Calculated properties

## ReMnB4 (Pmma)
r2SCAN results
volume: 8.5 Å³ per atom